Simulation summary

Ni2Hf3Si3Ge (Cm, monoclinic) / hybrid DFT (HSE06) / calculated energy band gap: 0.00 eV
PtCo4Fe (F-43m, cubic), at the lattice parameters of NbCo4Pt / PBEsol+DMFT / calculated energy band gap: 0.00 eV
SnMn8 (I4/mmm, tetragonal) / DFT (PBEsol) / bulk elastic modulus: 249 GPa
Co4Fe3 (I4/mmm, tetragonal) / MACE-MPA-0 (machine-learned potential) / volume per atom: 11.6 Å^3/atom